| formula | symmetry | case | functional | remark | result |
|---|---|---|---|---|---|
| W (110), bare | - | reaction HfCl4 → HfCl3* + Cl* at a full inhibitor layer of HCOOH (bound by HCOOH → CHO2* + ½ H2; 7.4 per nm²), A = 1.48 nm² per cell | rev-vdW-DF2//r2SCAN+rVV10 | not checked against measurements; the inhibitors move aside, over an unknown barrier | transition-state energy relative to the separated reactants -0.14 eV; barrier height measured from the adsorbed state 1.29 eV; ΔE_TS = E_TS(with inhibitor) − E_TS(without inhibitor), best site on each surface 2.48 eV; reaction energy with the products still adsorbed, referenced to the separated reactants -0.83 eV |
| unsupported 6-cation-layer HfO2 (100) slab cleaved from the antipolar Pbca phase | - | indexed with a = 10.0 Å, b = 5.2 Å, c = 5.0 Å, 1 × (3 O → 2 N) per face per 26 Å² cell | HSE06 on r2SCAN+rVV10 geometries | not checked against measurements; the k-mesh can miss a band edge | ionisation energy (mean of both faces) 7.19 eV; electron affinity χ (two-surface average) 2.99 eV; calculated electronic band gap (counting any surface states) 4.20 eV |
| amorphous oxide with a metal composition of In:Ga:Zn = 2:3:1 | - | O atom (bonded to 1 In and 2 Ga; 2.66 Å from the defect) at an O vacancy holding two H (charge 0; as two H on metals; the missing O was bonded to 2 In, 1 Ga and 1 Zn; nearest metals In at 1.8 Å, Ga at 2.1 Å, Zn at 2.4 Å, In at 2.4 Å and In at 3.4 Å) | r2SCAN | not checked against measurements; a learned potential made the glass; with the core hole its sign may differ | initial-state O 1s binding energy relative to the average for oxygen in the defect-free film 0.22 eV; O 1s BE shift (initial state only, same atom, defective minus pristine) 0.04 eV |
| coherently strained Al on Pd(110) | - | - | rev-vdW-DF2 | the same calculation in r2SCAN+rVV10 missed its lab check on wetting | film growth energy per atom for ML 1 with unstrained bulk metal as the reference (negative sign = wetting) -2.13 eV; layer 2 addition energy per atom, relative to the equilibrium bulk metal 0.02 eV; layer 3 addition energy per atom, relative to the equilibrium bulk metal -0.20 eV; change in surface free energy from the first ML at 0 K, with the metal chemical potential set to the bulk metal -3.15 J m⁻²; binding energy per atom of the first monolayer relative to free atoms (positive = bound) 5.48 eV; energy of the substrate-capped first monolayer relative to the uncapped overlayer, per film atom -0.13 eV |
| Cr–Xe pair (neutral atoms, isolated) | - | most stable electronic state found, E = 0 for the dissociated atoms | scalar-relativistic MP2 | not checked against measurements | interatomic potential at 3.25 Å 0.034 eV |
| low-density non-crystalline InGaZnO4 (mass density 5.24 g/cm³) | - | Ga atom (neighbours O at 1.81, 1.82, 1.87 and 1.92 Å; nearest metal Zn at 2.88 Å; 4.72 Å from the defect) at an O vacancy (charge +1; the missing O was bonded to 1 In, 1 Ga and 1 Zn; nearest metals In at 2.3 Å, Zn at 2.6 Å, Zn at 2.8 Å, Ga at 2.9 Å and In at 3.1 Å) | LAK on r2SCAN geometries | a learned potential made the glass; it may ionize in a larger cell; this form is never the stable one in HSE06 | l = 0 component of the spin population in the atom's PAW augmentation sphere 0.004 electrons; atomic p spin population (PAW sphere) 0.004 electrons; d contribution to the atomic spin moment inside the PAW sphere 0.001 electrons |
| Si(111), with one H on each top Si atom | - | etch step H(g) → H (on the site's own Si), with the surface's Si-Si (the named bond) parted, which frees SiH2(OH)2 (the first reaction of H• near the Si-Si back bond of (*Si)SiH(OH)2), 1.15 nm² cell | HSE06-D3(BJ)//r2SCAN+rVV10 with a ωB97M-V cluster correction | not checked against measurements | energy of adsorption before the reaction step (negative if bound) 0.14 eV |
| carbon-doped oxide (SiCOH) with one CH3 per Si (amorphous Si22C22O33H66 model) | - | reaction Si-O + HCl → Si-Cl + H-O of one molecule with one Si-O bond, lowest obtained in a survey of bonds of the same type | r2SCAN+rVV10 | barely checked against measurements; the glass is a bond-switching model; probably about 0.2 eV too low, to judge by coupled cluster on molecules | TS energy (relative to the isolated molecule and bare glass) 0.81 eV |
| uncovered Ag(111) surface | - | etch step Cl2(g) → 2 Cl (each on 3 Ag) (Cl2 breaking its Cl-Cl bond), surface area of 1.15 nm² per cell | RPBE//r2SCAN+rVV10 | not checked against measurements | reaction energy relative to the separated reactants -2.50 eV |
| H3PO4-mediated Si–O bond cleavage of Si(OH)3-OH in water | - | associative pathway, 3 additional explicit waters, etchant concentration 1 mol/L | ωB97M-V/SMD//B3LYP-D4 | this method missed its lab check; the change with temperature is unreliable | ΔG‡ at 80 °C (maximum rise in G from the reactants or any prior minimum) 74.2 kJ mol⁻¹; log10 of the Eyring rate constant per bond (s⁻¹) at 80 °C and 1 M etchant 1.9; ΔG‡ at 160 °C (maximum rise in G from the reactants or any prior minimum) 91.6 kJ mol⁻¹; log10 of the Eyring rate constant per bond (s⁻¹) at 160 °C and 1 M etchant 1.9 |
| methylated amorphous SiO2 with 2.8 Si-CH3/nm² and 1.4 OH/nm² (model of SiOCH) | - | tricarbonyl(trimethylenemethane)ruthenium adsorbed on a full inhibitor layer of 1,3-dimethylimidazol-2-ylidene (bound by IMe + H* → C5H9N2*; 0.7 per nm²), A = 1.45 nm² per cell | rev-vdW-DF2//r2SCAN+rVV10 | not checked against measurements; one patch of a glass that a learned potential made; the slab may have a lower form | non-dissociative adsorption energy (negative if bound) -0.47 eV |
| molybdenum | Im-3m, no. 229 | under uniaxial compression along [111], all other stress components relaxed | r2SCAN | past the first instability in r2SCAN | change in volume when compressed to 12% strain -4.4 %; change in volume when compressed to 14% strain -5.0 %; change in volume when compressed to 16% strain -5.6 %; change in volume when compressed to 18% strain -5.8 %; change in volume when compressed to 20% strain -5.9 %; change in volume when compressed to 22% strain -6.3 % |
| tetragonal (P4mm) PbTiO3(001) sandwiched between RuO2-terminated SrRuO3(001) electrodes under short-circuit conditions | - | thickness 9 cation planes, terminated by PbO, SrRuO3 in the cubic perovskite structure strained to match the ferroelectric, abrupt junctions, single-domain state | spin-polarized r2SCAN+rVV10 on geometries relaxed without spin | the same calculation in HSE06 missed its lab check; the film is so thin that its interfaces distort its middle | n-type SBH (polarization away from the interface) 0.94 eV; n-type SBH (polarization into the interface) 0.39 eV; Schottky barrier for holes Φ_Bp (P away from the contact) 0.94 eV; hole SBH at the interface on the head side of the polarization vector 1.49 eV |
| random zinc-blende In0.75Al0.25P alloy | - | - | r2SCAN | - | lattice parameter a 5.793 angstrom; mean Al-P bond distance 2.394 angstrom; mean In-P bond distance 2.549 angstrom |
| gas-phase reaction Sb(NiPr2)3 → Sb(NiPr2)2 + NiPr2 | - | - | a collision-limit estimate on PBE0-D3(BJ) | not checked against measurements | upper-bound log10 k(p→∞) at 200 °C, with k in s⁻¹ 1.1; upper-bound log10 k(p→∞) at 300 °C, with k in s⁻¹ 4.6; upper-bound log10 k(p→∞) at 400 °C, with k in s⁻¹ 7.1 |
| shorted metal-ferroelectric-metal structure of Pca2_1 Hf0.5Zr0.5O2(111) with Ru(0001) as top and bottom electrodes | - | 6 cation planes thick, ordered alloy, hcp Ru strained to fit the film, abrupt single-domain model, polarization counted from cubic fluorite, with 1/2 O added and 1/2 H added for each outermost cation at its top interface, at the bottom electrode | PBEsol with a finer k-mesh on r2SCAN+rVV10 geometries | the same calculation in r2SCAN+rVV10 missed its lab check; includes any change in the interface's bonding | change in electron barrier height on polarisation reversal (pointing away from the electrode minus towards it) -0.07 eV |